Simulation summary

* Pnma CaSc2O4(001) on Fm-3m PbTe(100): r2SCAN+rVV10 work of separation 0.648 J/m², shortest distance across 2.41 Å, interface dipole -0.746 eV
* Li3Sb(110) [Fm-3m] with a VB2(10-12) [P6/mmm] overlayer, fit 2: r2SCAN+rVV10 (remark: this method failed a lab check: work of separation) work of separation 1.72 J/m²